{"compound": "LaZnGa₃", "space_group": "I4mm", "system": "spin-orbit: if heavy", "method": "isotropic Eliashberg theory in r²SCAN", "r2SCAN superconducting transition temperature from isotropic Eliashberg theory including any spin-orbit correction [K]": 0.0}
{"compound": "Sc₂Zr₃N₄", "space_group": "C2/m", "system": "spin-orbit: if heavy", "method": "isotropic Eliashberg theory in r²SCAN", "r2SCAN superconducting transition temperature from isotropic Eliashberg theory including any spin-orbit correction [K]": 0.6}
{"compound": "Ba₄LaO₅", "space_group": "I4", "method": "isotropic Eliashberg theory in r²SCAN", "r2SCAN superconducting transition temperature from isotropic Eliashberg theory including any spin-orbit correction [K]": 0.0}
{"compound": "W₃B₂", "space_group": "Cmmm", "system": "spin-orbit: if heavy", "method": "Eliashberg theory (on r²SCAN's linear response, with PBEsol's spin-orbit correction)", "r2SCAN superconducting transition temperature from isotropic Eliashberg theory including any spin-orbit correction [K]": 4.2, "anisotropic Eliashberg T_c (r2SCAN, with any spin-orbit correction) [K]": 4.2, "λ_e-ph": 0.64, "logarithmic average phonon frequency ω_log [meV]": 20.2, "γ (r2SCAN, with SOC correction if any) [mJ/(mol K²)]": 7.45, "clean-limit λ_L (r2SCAN, SOC-corrected where applicable) [nm]": 38}
{"compound": "Ba₄Nb₃O₁₀", "space_group": "I4/mmm", "method": "isotropic Eliashberg theory in r²SCAN", "r2SCAN superconducting transition temperature from isotropic Eliashberg theory including any spin-orbit correction [K]": 0.0}
{"compound": "Pr₁₂Ni₆Zn", "space_group": "Im3̄", "method": "isotropic Eliashberg theory in r²SCAN", "r2SCAN superconducting transition temperature from isotropic Eliashberg theory including any spin-orbit correction [K]": 1.7}
{"compound": "B2 YAg", "method": "isotropic Eliashberg theory in r²SCAN", "r2SCAN superconducting transition temperature from isotropic Eliashberg theory including any spin-orbit correction [K]": 0.0}
{"compound": "Ca3PdSi3", "space_group": "Cmcm", "method": "isotropic Eliashberg theory in r²SCAN", "r2SCAN superconducting transition temperature from isotropic Eliashberg theory including any spin-orbit correction [K]": 0.6}
{"compound": "rock-salt TiC", "space_group": "Fm-3m", "system": "spin-orbit: if heavy", "method": "isotropic Eliashberg theory in r²SCAN", "r2SCAN superconducting transition temperature from isotropic Eliashberg theory including any spin-orbit correction [K]": 0.0}
{"compound": "Y4ZrN5", "space_group": "I4/m", "method": "isotropic Eliashberg theory in r²SCAN", "r2SCAN superconducting transition temperature from isotropic Eliashberg theory including any spin-orbit correction [K]": 0.2}
{"compound": "Sc₃ZrN₃", "space_group": "C2/m", "system": "spin-orbit: if heavy", "method": "isotropic Eliashberg theory in r²SCAN", "r2SCAN superconducting transition temperature from isotropic Eliashberg theory including any spin-orbit correction [K]": 0.2}
{"compound": "La2Al7", "space_group": "P-3m1", "method": "isotropic Eliashberg theory in r²SCAN", "r2SCAN superconducting transition temperature from isotropic Eliashberg theory including any spin-orbit correction [K]": 0.3}
{"compound": "Sc4TiN4", "space_group": "I4/m", "method": "isotropic Eliashberg theory in r²SCAN", "r2SCAN superconducting transition temperature from isotropic Eliashberg theory including any spin-orbit correction [K]": 0.0}